Computed values

r2SCAN meta-GGA predicts that BeTe [F-43m] (in shear on (111) along [11-2], other stresses relaxed) has a deformation energy (21% strain in shear) of 89.8 meV per atom, a deformation energy (24.5% strain in shear) of 117.3 meV per atom, a deformation energy (28% strain in shear) of 146.9 meV per atom, a deformation energy (31.5% strain in shear) of 178.2 meV per atom, a deformation energy (35% strain in shear) of 211.1 meV per atom and a deformation energy (38.5% strain in shear) of 245.1 meV per atom.
r2SCAN meta-GGA predicts that an ordered alloy with Cd substituting for 1 of 16 W atoms in W [Im-3m, cubic] (W15Cd cell in Pm-3m, no net charge, uniaxial-stress tension in [100], other stress components zero) has an energy relative to the unstrained structure at 15% tensile strain of 243.9 meV per atom, an energy relative to the unstrained structure at 17.5% tensile strain of 297.8 meV per atom, an energy relative to the unstrained structure at 18.8% tensile strain of 324.3 meV per atom and an energy relative to the unstrained structure at 20% tensile strain of 349.1 meV per atom.
r2SCAN meta-GGA gives RuSi [Pm-3m, cubic] (shear plane (112), shear direction [-1-11], remaining stresses zero) (remark: past the first instability in r2SCAN) a deformation energy (17.5% strain in shear) of 157.8 meV per atom, a deformation energy (21% strain in shear) of 211.5 meV per atom, a deformation energy (24.5% strain in shear) of 264.1 meV per atom and a deformation energy (28% strain in shear) of 314.6 meV per atom.
r2SCAN meta-GGA gives CdSe [P63mc, hexagonal] (wurtzite, (0001)[2-1-10] shear, all other stress components relaxed) a deformation energy (21% strain in shear) of 46.7 meV per atom, a deformation energy (24.5% strain in shear) of 61.3 meV per atom, a deformation energy (28% strain in shear) of 76.8 meV per atom and a deformation energy (31.5% strain in shear) of 92.3 meV per atom.
r2SCAN meta-GGA gives GaSb [F-43m, cubic] (shear plane (111), shear direction [-1-12], remaining stresses zero) a deformation energy (21% strain in shear) of 123.3 meV per atom, a deformation energy (24.5% strain in shear) of 164.9 meV per atom, a deformation energy (26.8% strain in shear) of 193.0 meV per atom, a deformation energy (28% strain in shear) of 208.3 meV per atom, a deformation energy (29.8% strain in shear) of 229.7 meV per atom and a deformation energy (31.5% strain in shear) of 250.1 meV per atom.
r2SCAN meta-GGA predicts that NbSi2 [P6222, hexagonal] (C40 crystal, stretched in the [0001] direction, cell otherwise free to relax) has an energy relative to the unstrained structure at 15% tensile strain of 281.9 meV per atom.
r2SCAN meta-GGA predicts that ZrN [Fm-3m, cubic] (tensile axis ∥ [211], all other σij = 0) has an energy relative to the unstrained structure at 1% tensile strain of 1.3 meV per atom, an energy relative to the unstrained structure at 2.5% tensile strain of 8.2 meV per atom, an energy relative to the unstrained structure at 5% tensile strain of 31.8 meV per atom, an energy relative to the unstrained structure at 7.5% tensile strain of 68.9 meV per atom, an energy relative to the unstrained structure at 10% tensile strain of 117.1 meV per atom and an energy relative to the unstrained structure at 12.5% tensile strain of 173.0 meV per atom.
r2SCAN meta-GGA gives PtAl2 [Fm-3m, cubic] (fluorite structure, uniaxial tension along [221], all other stress components relaxed) (remark: past the first instability in r2SCAN) an energy relative to the unstrained structure at 25% tensile strain of 287.4 meV per atom, an energy relative to the unstrained structure at 27.5% tensile strain of 331.6 meV per atom, an energy relative to the unstrained structure at 30% tensile strain of 376.4 meV per atom and an energy relative to the unstrained structure at 32.5% tensile strain of 420.4 meV per atom.
r2SCAN meta-GGA gives an ordered alloy with Mn substituting for 1 of 16 Cu atoms in Cu [Fm-3m, cubic] (neutral Cu15Mn cell of space group Im-3m, uniaxial tension along [110], other stress components relaxed) an energy relative to the unstrained structure at 8.1% tensile strain of 20.3 meV per atom, an energy relative to the unstrained structure at 8.8% tensile strain of 22.4 meV per atom and an energy relative to the unstrained structure at 10% tensile strain of 26.0 meV per atom.
r2SCAN meta-GGA predicts that Al3Sc [Pm-3m] (L12 structure, in shear on (110) along [001], other stresses relaxed) has a deformation energy (1.4% strain in shear) of 0.9 meV per atom, a deformation energy (3.5% strain in shear) of 5.6 meV per atom, a deformation energy (7% strain in shear) of 21.7 meV per atom, a deformation energy (10.5% strain in shear) of 47.5 meV per atom, a deformation energy (14% strain in shear) of 82.8 meV per atom and a deformation energy (17.5% strain in shear) of 126.3 meV per atom.
r2SCAN meta-GGA gives an ordered alloy with V on 1 of 8 Ti sites in TiN [Fm-3m] (neutral Ti7VN8 cell of symmetry Fm-3m, in tension along [100], other stresses relaxed) an energy relative to the unstrained structure at 15% tensile strain of 207.6 meV per atom, an energy relative to the unstrained structure at 17.5% tensile strain of 255.1 meV per atom and an energy relative to the unstrained structure at 20% tensile strain of 301.1 meV per atom.
r2SCAN meta-GGA gives Ag [Fm-3m] (in shear on (111) along [-1-12], other stresses relaxed) (remark: past the first instability in r2SCAN) a deformation energy (14% strain in shear) of 25.9 meV per atom, a deformation energy (17.5% strain in shear) of 40.5 meV per atom, a deformation energy (21% strain in shear) of 56.9 meV per atom, a deformation energy (24.5% strain in shear) of 74.3 meV per atom, a deformation energy (28% strain in shear) of 91.6 meV per atom and a deformation energy (31.5% strain in shear) of 108.1 meV per atom.
r2SCAN meta-GGA predicts that In [I4/mmm] (body-centred tetragonal structure, in shear on (011) along [100], other stresses relaxed) (remark: in r2SCAN the structure is unstable, or nearly so, even before it's strained; past the peak, where the crystal may have given way) has a deformation energy (7.9% strain in shear) of 2.5 meV per atom.
r2SCAN meta-GGA gives MgAl2O4 [Fd-3m, cubic] (spinel structure, tensile strain along [110], other stress components free to relax) (remark: past the first instability in r2SCAN) an energy relative to the unstrained structure at 17.5% tensile strain of 161.4 meV per atom, an energy relative to the unstrained structure at 20% tensile strain of 195.5 meV per atom, an energy relative to the unstrained structure at 22.5% tensile strain of 231.4 meV per atom, an energy relative to the unstrained structure at 25% tensile strain of 268.8 meV per atom, an energy relative to the unstrained structure at 27.5% tensile strain of 307.4 meV per atom and an energy relative to the unstrained structure at 30% tensile strain of 346.7 meV per atom.
r2SCAN meta-GGA gives CaO [Fm-3m, cubic] (shear plane (001), shear direction [110], remaining stresses zero) a deformation energy (1.4% strain in shear) of 0.7 meV per atom, a deformation energy (3.5% strain in shear) of 4.2 meV per atom, a deformation energy (7% strain in shear) of 16.6 meV per atom, a deformation energy (10.5% strain in shear) of 36.8 meV per atom, a deformation energy (14% strain in shear) of 64.2 meV per atom and a deformation energy (17.5% strain in shear) of 97.8 meV per atom.
r2SCAN meta-GGA predicts that BeO [P63mc, hexagonal] (wurtzite, uniaxial tension along [0001], all other stress components relaxed) has an energy relative to the unstrained structure at 1% tensile strain of 1.0 meV per atom, an energy relative to the unstrained structure at 2.5% tensile strain of 6.0 meV per atom, an energy relative to the unstrained structure at 5% tensile strain of 23.0 meV per atom, an energy relative to the unstrained structure at 7.5% tensile strain of 49.1 meV per atom, an energy relative to the unstrained structure at 8.8% tensile strain of 64.5 meV per atom and an energy relative to the unstrained structure at 10% tensile strain of 80.8 meV per atom.